{"formula": "MgLaSn", "sg": "P63/mmc", "case": "neutral Mg vacancy, 36-atom cell", "xc": "r2SCAN meta-GGA", "density of electronic states g(E) within roughly 0.4 eV on either side of the Fermi level [states/eV per atom]": 0.501}
{"formula": "Zr3Ir4", "sg": "R-3", "case": "Pt substituting for Ir (14-fold site), 1 in 16", "xc": "DFT-LDA", "density of electronic states g(E) within roughly 0.4 eV on either side of the Fermi level [states/eV per atom]": 0.584}
{"formula": "ScPd₅As", "sg": "P4/mmm", "xc": "optB88-vdW", "density of electronic states g(E) within roughly 0.4 eV on either side of the Fermi level [states/eV per atom]": 0.266}
{"formula": "Ti₃Ni₂Au₃", "sg": "P6̄2m", "xc": "r2SCAN+rVV10", "remark": "doubtful: the average over energy may be far from the value at the Fermi level itself, and can even change the other way", "density of electronic states g(E) within roughly 0.4 eV on either side of the Fermi level [states/eV per atom]": 0.781}
{"formula": "HfAg₃S₄", "sg": "P4̄3m", "case": "Zr-for-Hf substitution (Zr(Hf)), 1 in 4", "xc": "DFT (PBEsol)", "density of electronic states g(E) within roughly 0.4 eV on either side of the Fermi level [states/eV per atom]": 0.706}
{"formula": "ZrNbFe₂AsP", "sg": "Pmn2₁", "xc": "MS0", "density of electronic states g(E) within roughly 0.4 eV on either side of the Fermi level [states/eV per atom]": 0.611}
{"formula": "Zr₆IrTe₂", "sg": "P31m", "xc": "HSE06 hybrid DFT", "density of electronic states g(E) within roughly 0.4 eV on either side of the Fermi level [states/eV per atom]": 0.496}
{"formula": "ordered MoGe₀.₇₅Si₁.₂₅", "sg": "P4mm", "case": "Ta-for-Mo substitution (Ta(Mo)) (site 4 of 4), 1 in 16", "xc": "DFT (PBEsol)", "density of electronic states g(E) within roughly 0.4 eV on either side of the Fermi level [states/eV per atom]": 0.200}
{"formula": "IrRh₅Pt₄", "sg": "P4/mmm", "case": "Ag-for-Rh substitution (Ag(Rh)) (site 2 of 3), 20% Ag", "xc": "r2SCAN meta-GGA", "density of electronic states g(E) within roughly 0.4 eV on either side of the Fermi level [states/eV per atom]": 1.253}
{"formula": "NbVP", "sg": "P31m", "case": "Mo-for-vanadium substitution (Mo(V)), 1 in 9", "xc": "r2SCAN meta-GGA", "density of electronic states g(E) within roughly 0.4 eV on either side of the Fermi level [states/eV per atom]": 0.525}
{"formula": "Ti2W", "sg": "I4/mmm", "xc": "mBEEF", "density of electronic states g(E) within roughly 0.4 eV on either side of the Fermi level [states/eV per atom]": 1.497}
{"formula": "SrCr₂As₂", "sg": "I4/mmm", "case": "neutral interstitial H (Hᵢ), 25-atom cell", "xc": "r2SCAN meta-GGA", "remark": "not the ground state", "density of electronic states g(E) within roughly 0.4 eV on either side of the Fermi level [states/eV per atom]": 0.543, "electron spin polarization in an energy window around EF [%]": -1.66, "net spin magnetisation per cell [μB]": 29.71, "maximum local spin moment [μB]": 3.001}